Calculated properties

crystal & system & functional & ⁷³Ge quadrupolar coupling constant [MHz] & Voronoi spin population of the atom [electrons] \\
\hline
rutile GeO$_{2}$ & Ru replacing Ge ($\mathrm{Ru_{Ge}}$), charge 0, spin 1, about D2h symmetry, nucleus: Ge with 6 O at 1.88 to 1.91 Å, 3.44 Å from the atom with the most spin, mean of 4 alike & PBEsol on HSE06 geometries & 14.2 & 0.000 \\